When a Ga atom (bonded to 4 O; 3.52 Å from the defect) at interstitial H (charge -1; as H on metal; nearest metals In at 1.8 Å, In at 2.8 Å, Zn at 3.1 Å, Ga at 3.1 Å and Zn at 3.3 Å) in amorphous InGaZnO4 (cooled at 270 K/ps) is calculated with LAK on r2SCAN geometries (remark: such values missed their lab check; a learned potential made the glass; usually not the lowest form at this charge; the sign means little, as η is near 1), the quadrupole coupling C_Q of ⁷¹Ga is 15.6 MHz.